Computed values

compound  symmetry  case  theory  remark  result
MgTiCuPt  I-4m2  on the lattice of MgTiIrPt  DFT (r2SCAN)  -  mean nearest-neighbor separation 2.708 Å; Cu-site bond length averaged over the 12 nearest neighbours 2.787 Å
monoclinic Ta₂Nb₂Pt  Cm  [010] axis strained by +3.6%, remaining dimensions unchanged  DFT (r2SCAN)  -  mean nearest-neighbor separation 2.846 Å; minimum first-shell distance around Pt 2.867 Å; d_max from Pt to its first coordination shell 3.523 Å
trigonal SrZrSeO₆  P312  using the SrZrTeO₆ cell parameters  DFT (r2SCAN)  -  mean nearest-neighbor separation 1.953 Å; Se-site bond length averaged over the 6 nearest neighbours 1.832 Å
monoclinic HfZrS₃Se  Pm  [001] axis strained by +2%, remaining dimensions unchanged  HSE06+D3  -  mean nearest-neighbor separation 2.564 Å; minimum first-shell distance around S 2.530 Å; d_max from S to its first coordination shell 2.578 Å
trigonal NiRe₂O₈  P-3m1  ε_biax = +3% in the (0001) plane, all other strains zero  r²SCAN+rVV10  -  mean nearest-neighbor separation 1.754 Å; minimum first-shell distance around Ni 2.032 Å; d_max from Ni to its first coordination shell 2.032 Å
monoclinic BiRhCl₆  C2  using the BiRhBr₆ cell parameters  r²SCAN+D3(BJ)  -  mean nearest-neighbor separation 2.417 Å; average Cl-site bond length (first coordination sphere) 2.368 Å
CsInSe2  I-4m2  on the lattice of CsInTe2  hybrid DFT (HSE06)  -  mean nearest-neighbor separation 3.046 Å; Se-site bond length averaged over the 2 nearest neighbours 2.707 Å
TiV2Mn3  P4/mmm  on the lattice of TiNb2Mn3  DFT (r2SCAN)  doubtful  mean nearest-neighbor separation 2.592 Å; V-site bond length averaged over the 8 nearest neighbours 2.589 Å
GeSeH2  Cm  on the lattice of GeSH2  r²SCAN+rVV10  -  mean nearest-neighbor separation 1.612 Å; Se-site bond length averaged over the 3 nearest neighbours 2.478 Å
tetragonal BeOsGe  I4mm  using the BeOsSi cell parameters  DFT (r2SCAN)  -  mean nearest-neighbor separation 2.433 Å; Ge-site bond length averaged over the 10 nearest neighbours 2.487 Å
trigonal Zr₂TiVN₄  P3m1  using the Zr₂TiNbN₄ cell parameters  DFT (r2SCAN)  -  mean nearest-neighbor separation 2.209 Å; V-site bond length averaged over the 6 nearest neighbours 2.166 Å
cubic CsK₂Sb  -  ε_biax = -3% in the (001) plane, all other strains zero  DFT (r2SCAN)  -  mean nearest-neighbor separation 3.670 Å; minimum first-shell distance around K 3.670 Å; d_max from K to its first coordination shell 3.670 Å
ZrMgSi  P-6m2  on the lattice of ZrZnSi  DFT (r2SCAN)  -  mean nearest-neighbor separation 2.506 Å; Mg-site bond length averaged over the 3 nearest neighbours 2.295 Å
orthorhombic Hf₂Mo  Cmcm  using the Ta₂Mo cell parameters  DFT (r2SCAN)  -  mean nearest-neighbor separation 2.650 Å; Hf-site bond length averaged over the 14 nearest neighbours 3.013 Å
rhombohedral Sc₂GaAl₂N₅  R-3m  using the Sc₂InAl₂N₅ cell parameters  DFT (r2SCAN)  -  mean nearest-neighbor separation 2.164 Å; Ga-site bond length averaged over the 6 nearest neighbours 2.183 Å
Cs2BaCd2Se4  C2/m  +3.6% uniaxial strain along [100], other dimensions held  DFT (r2SCAN)  -  mean nearest-neighbor separation 2.955 Å; minimum first-shell distance around Ba 3.253 Å; d_max from Ba to its first coordination shell 3.933 Å